formula & space group & case & functional & remark & result \\
\hline
BeMo$_{2}$ & I4/mcm & - & DFT-r2SCAN & - & formation enthalpy -0.1 eV atom⁻¹ \\
barium trisulfide (BaS$_{3}$) & P$\bar{4}$2$_{1}$m & gap: HSE06, wavelength: 589, thickness: 500 & r2SCAN with independent particles and HSE06's gap, where absorption reaches 1 per μm & - & optical absorption edge taken at α = 1 μm⁻¹ 2.59 eV \\
MoNbIn$_{3}$S$_{4}$ & P3m1 & - & r2SCAN, for the best-conducting or the mean polarisation & - & first plasmon energy E$_{p}$ (best-conducting or mean polarisation) 9.03 eV \\
alpha-BiB3O6 & C2 & - & a fit to the RPA's screening (on r2SCAN's bands) & - & inverse screening length 1.36 Å⁻¹ \\
BeLi$_{2}$Si & P6$_{3}$/mmc & - & phonons alone in PBEsol, at 300 K & - & electronic mean free path ℓ at T = 300 K 22.9 nm \\
BeGeN$_{2}$ & Pna2$_{1}$ & - & r2SCAN+rVV10 & - & density ρ 4.98 g/cm3; signed distance to the hull of all other phases (positive above) -171 meV atom⁻¹; cohesive energy 5.21 eV atom⁻¹ \\
InHgY$_{3}$Cl$_{12}$ & C2/m & - & r2SCAN+rVV10 with independent particles and HSE06's gap, at long wavelengths & - & long-wavelength birefringence in the independent-particle approximation 0.138; n(0) (IPA) 2.05 \\
Ba2CaCu2O6 & I4/mmm & - & DFT-r2SCAN & - & maximum magnetic moment on an individual atom 0.69 μB; μ_0M_s 0.00 T; abs(P(E$_{F}$)) 0.0 %; E(lowest non-FM order) − E(FM) -43 meV per magnetic atom \\
sodium lanthanum oxide (NaLaO$_{2}$) & R$\bar{3}$m & - & DFT-r2SCAN & without LO-TO splitting & highest phonon wavenumber at q = 0 (without LO–TO splitting) 425 1/cm \\
In$_{3}$Tl$_{3}$Sr$_{2}$ & P$\bar{6}$m2 & - & DFT-r2SCAN & - & formation enthalpy -0.4 eV atom⁻¹ \\
Ca2WO5 & P21/c & - & DFT-r2SCAN & without LO-TO splitting & highest phonon wavenumber at q = 0 (without LO–TO splitting) 875 1/cm \\
CuHS & Pmn2$_{1}$ & - & r2SCAN+D4 & - & formation enthalpy -0.2 eV atom⁻¹ \\